First-principles data

AgAl5S8 (F-43m) by r2SCAN -> cell volume per atom 18.5 Å³ per atom
VY3O6 (R-3) by HSE06 -> cell volume per atom 13.5 Å³ per atom
FeLaSi (P4/nmm) by PBEsol -> cell volume per atom 19.2 Å³ per atom
Hf2BiNaO6 (Imm2) by HSE06 -> cell volume per atom 13.2 Å³ per atom